Simulation summary

Calculations on HfSSe (P3m1) (+1.5% shear strain between [1-100] and [11-20]) with LDA (remark: without LO-TO splitting) yield a highest zone-center phonon of 311 cm-1.
Calculations on tetragonal SnCdTe$_{2}$ (P4/mmm, No. 123) with PBEsol yield a computed band gap of 0.00 eV.